DFT results

Within r2SCAN, ZrV6P4 (P-6m2) is found to have an atomic volume of 14 A^3/atom.
monoclinic C<sub>16</sub>H<sub>14</sub>BrNO<sub>4</sub> (P2<sub>1</sub>) was studied in r²SCAN+rVV10, where its average electron effective mass equals 9.40 m_e.
Within HSE06, orthorhombic Ba<sub>4</sub>In<sub>2</sub>O<sub>7</sub> (Cmcm) is found to have a calculated minimum direct band gap of 2.96 eV and a calculated band gap with SOC of 2.90 eV.
Within r2SCAN, monoclinic VCoPt<sub>3</sub> (C2/c) is found to have a mean Bader charge on vanadium atoms of 1.37 e, a mean Bader charge on cobalt atoms of 0.50 e and a mean Bader charge on platinum atoms of -0.62 e.
Within r2SCAN, tetragonal Mg<sub>2</sub>Co<sub>2</sub>P (P4/mbm) is found to have an abs(C<sub>Q</sub>) for Co of 25.8 MHz, a highest nuclear quadrupole resonance frequency of cobalt of 5.41 MHz, an electric field gradient (EFG) V<sub>zz</sub> at phosphorus nuclei of 6.63 ×10²¹ V/m² and an asymmetry parameter of the electric field gradient at P of 0.00.
Within r2SCAN, cubic Ba<sub>2</sub>CaBiO<sub>6</sub> (Fm-3m) is found to have a Fermi-level DOS projected onto Ba 5d orbitals (per eV per Ba atom) of 0.047, a Fermi-level DOS projected onto Ca 3d orbitals (per eV per Ca atom) of 0.019, a Fermi-level DOS projected onto Bi 6s orbitals (per eV per Bi atom) of 0.00, a Fermi-level DOS projected onto Bi 6p orbitals (per eV per Bi atom) of 0.010 and a Fermi-level DOS projected onto O 2p orbitals (per eV per O atom) of 0.97.
orthorhombic CsAgNpS<sub>3</sub> (Cmcm) was studied in HSE06, where its calculated energy gap equals 2.0 eV.
Rb3Ba2USe6 (No. 12) was studied in r²SCAN+rVV10, where its mean Bader charge on rubidium atoms equals 0.79 e, its mean Bader charge on barium atoms equals 1.43 e, its mean Bader charge on uranium atoms equals 2.05 e and its mean Bader charge on selenium atoms equals -1.22 e.